First-principles data

rutile-structured TiO<sub>2</sub> with 1 bismuth substituted for titanium and 1 interstitially incorporated hydrogen per 16 formula units, energetically preferred among sampled configurations, mechanically free, P1 structure by r2SCAN+rVV10 (remark: not checked against measurements; the rutile cell can't hold a distortion that may lower it) => O weight at the valence band maximum (VBM) 0.59, Bi weight at the valence band maximum (VBM) 0.25, Ti weight at the valence band maximum (VBM) 0.16, proportion of the conduction band edge derived from titanium states 0.95, proportion of the conduction band edge derived from oxygen states 0.05
rock-salt ZnO with 4 Be for Zn in 16 formula units, one quasi-random cell, stress-free, space group P1 by r2SCAN+rVV10 (remark: not checked against measurements; the rock-salt cell is probably only metastable; the rock-salt cell is far from its ideal form; functionals give different forms of the rock-salt cell) => O weight at the valence band maximum (VBM) 0.70, Zn weight at the valence band maximum (VBM) 0.30, proportion of the conduction band edge derived from zinc states 0.54, proportion of the conduction band edge derived from oxygen states 0.42